Computed values

Formula; Symmetry; Method; Result
VF5; Pnma, orthorhombic; r²SCAN+rVV10 shifted to the HSE06 gap; "direct absorption edge (α = 1 μm⁻¹) 5.18 eV; calculated absorption onset energy minus bandgap 0.39 eV; direct absorption edge (α = 10 μm⁻¹) 5.27 eV; α_direct at λ = 589 nm 0.00 per μm; η_max of an ideal 0.5 μm thick solar cell (direct transitions only) 0.0 %"
Ga2NaRbBr8; R-3, rhombohedral; r²SCAN+rVV10 shifted to the HSE06 gap; "real part of the refractive index at 589 nm with the electric field perpendicular to c 1.84; refractive index along the c axis at 589 nm 1.83"